Compound; Symmetry; Method; Permittivity at 633 nm (ε1); Permittivity at 633 nm (ε2)
monoclinic Ag-Zn compound AgZn; No. 8; r2SCAN meta-GGA; -16; 15
orthorhombic lanthanum thorium nitride (LaTh3N4); No. 65; r2SCAN meta-GGA; -2.3; 1.6
hexagonal Ca-Zr-Cu-Al compound CaZrCu4Al2; No. 187; r2SCAN meta-GGA; 3.4; 18
monoclinic Pt-Cu-Zn compound Pt3CuZn; No. 15; r2SCAN meta-GGA; -7.2; 22
monoclinic silver magnesium selenide (AgMg5Se6); No. 12; r2SCAN meta-GGA; 3.6; 0.91
monoclinic Zn-In-Ga compound Zn4In2Ga5; No. 12; r2SCAN meta-GGA; -35; 31
LaRhIr2B2; Cmmm; r2SCAN meta-GGA; 0.90; 23
tetragonal V-Co-Pd compound V2Co9Pd; No. 123; r2SCAN meta-GGA; -7.7; 32